According to r2SCAN meta-GGA, Ca2AgPdZn in C2/c has an average bond length from Pd to its 10 closest atoms of 2.962 Å and an average bond length from Ag to its 10 closest atoms of 2.973 Å.